Computed values

| compound | space group | functional | result |
|---|---|---|---|
| T′-Eu2CuO4 | - | r²SCAN+U | energy above hull (E_hull) 0.0 meV per atom; mass per unit volume 7.94 g/cm3 |
| Sc2HfP3 | C2/m, monoclinic | r²SCAN | Bader volume averaged over Sc sites 10.5 Å^3; Bader volume averaged over Hf sites 13.2 Å^3; Bader volume averaged over P sites 25.4 Å^3 |
| SrCaSi2 | Pmc21 | r²SCAN | elastic constant C11 121 GPa; elastic constant C12 25.2 GPa; elastic constant C13 28.5 GPa; elastic constant C22 85.3 GPa; elastic constant C23 28.3 GPa; elastic constant C33 93.4 GPa |
| Eu2PtSi3 | P6/mmm, hexagonal | r²SCAN | small-sphere absorption in water over the 400–700 nm range 13 μm²/μm³; small-sphere absorption in water over the 700–1350 nm range 8.9 μm²/μm³ |
| BaZn3Al2 | Cmcm, orthorhombic | r²SCAN | elastic constant C11 103 GPa; elastic constant C12 35.0 GPa; elastic constant C13 42.2 GPa; elastic constant C22 104 GPa; elastic constant C23 27.9 GPa; elastic constant C33 91.2 GPa |
| Hf3ZrGe2 | Fmm2, orthorhombic | r²SCAN | L* (CIELAB colour) 73; CIELAB a* (+ red, − green) 1; CIELAB b* (+ yellow, − blue) 1; C* (CIELAB color) 1 |
| BaCaMgSe3 | Cmcm, orthorhombic | r²SCAN+rVV10 | Bader volume averaged over Ba sites 28.1 Å^3; Bader volume averaged over Ca sites 13.7 Å^3; Bader volume averaged over Mg sites 6.3 Å^3; Bader volume averaged over Se sites 40.2 Å^3 |
| K6Co2O7 | P21/c, monoclinic | r²SCAN+U | EFG Vzz (Co) 6.87 ×10²¹ V/m²; EFG asymmetry (Co) 0.02; absolute value of eQV_zz/h at the cobalt nucleus 69.8 MHz; highest Co NQR frequency 14.9 MHz |
| Sr2Ca(BO3)2 | C2/m | HSE | calculated minimum vertical gap between the valence and conduction bands 5.69 eV; calculated Eg^SOC 5.69 eV |
| Gd3Au3Bi4 | I-43d | r²SCAN+rVV10 | Gd spin moment magnitude (with SOC) 7.06 μB |
| PdAu2Zn4 | Cmmm, orthorhombic | r²SCAN | reflectivity (450 nm) 55 %; reflectivity (550 nm) 75 %; reflectivity (633 nm) 81 %; reflectivity (650 nm) 81 % |
| SrZnTi2O6 | C2/c, monoclinic | r²SCAN shifted to the HSE06 gap | RI (long-wavelength limit) 1.90; ε∞ 3.61; optical constant n at 589 nm 1.94; birefringence Δn at long wavelengths 0.060; birefringence Δn at 589 nm 0.066; constringence 31 |